Calculated properties

Calculations on diamond (C) (uniaxial [111] strain of -2.4%) with DD-r2SCANH yield a theoretical minimum direct band gap of 7.024 eV. In the lab, unstrained C (diamond, Fd-3m) shows a smallest direct gap of 7.3 eV (298 K). With WC, we obtain for tetragonal SrSn₂ (I4₁/amd) a theoretical energy gap of 0.0 eV.